DFT results

Within r2SCAN+rVV10, bcc cobalt metal (remark: doubtful: the cell is unstable against strain in DFT) is found to have a bulk modulus B of 213 GPa. As measured, Co (hcp, P63/mmc) has a bulk modulus of 191.4 GPa.
monoclinic N5Sc3Y2 (C2/m) (biaxially strained by -1.5% in the (001) plane) was studied in DFT-PBE, where its unit-cell edge length a equals 10.80 Å, its unit-cell edge length b equals 3.248 Å, its c-axis lattice parameter equals 8.113 Å, its ρ equals 5.095 g/cm^3, its mean NN distance equals 2.265 Å and its distance from scandium to the closest atom in its first coordination shell equals 2.231 Å.
Within rev-vdW-DF2, NbWTe4 (P-6m2) (+2% biaxial strain in the (0001) plane, other dimensions held) is found to have a density of states within about 0.2 eV of the Fermi energy of 0.556 states/eV per atom, a strain energy per atom of 8.609 meV atom⁻¹ and an average in-plane stress (tensile positive) of 2.703 GPa.
rhombohedral C4Ge2Si5Sn (R3) was studied in MACE-MPA-0 (machine-learned potential), where its volume equals 14.6 Å^3/atom.